We ran mBEEF on Nb3Ru3Ge2Si (space group P31m) (remark: doubtful: it includes the strain energy of another functional's geometry) and found that its formation energy is -0.58 eV per atom.
When cubic Zn₄As (space group Pm3̄m, no. 221) is calculated with r2SCAN, the formation energy is 0.55 eV per atom.
We ran r2SCAN on CdSnBr6 (space group P-3) and found that its formation energy is -0.93 eV per atom.
We ran SOGGA on SrCd2Hg6 (space group Immm) (remark: doubtful: it includes the strain energy of another functional's geometry) and found that its formation energy is -0.19 eV per atom.
We ran GAM on Cu6AuSn (space group P-6m2) and found that its formation energy is -0.07 eV per atom.
We ran PET-OMAD-S (machine-learned potential) on tetragonal AlAuCu₂ (space group P4/mmm, no. 123) and found that its formation energy is -0.20 eV per atom.
When trigonal CrLiCs₂H₆ (space group P3̄m1, no. 164) is calculated with WC, the formation energy is -0.24 eV per atom.
We ran MS0 on BaRhSbO6 (space group P-31c) (remark: doubtful: it includes the strain energy of another functional's geometry) and found that its formation energy is -1.71 eV per atom.
We ran r2SCAN on orthorhombic SnSSe (space group Pmc2₁, no. 26) (remark: doubtful: it includes the strain energy of another functional's geometry) and found that its formation energy is -0.47 eV per atom.
We ran WC on monoclinic ZnAg₂SiS₂Se₂ (space group C2, no. 5) (remark: doubtful: it includes the strain energy of another functional's geometry) and found that its formation energy is -0.39 eV per atom.
When LiScTi2O6 (space group R3) is calculated with PBEsol, the formation energy is -3.14 eV per atom.
We ran HSE06 on TiPt (space group R-3m) (remark: doubtful: it includes the strain energy of another functional's geometry) and found that its formation energy is -0.65 eV per atom.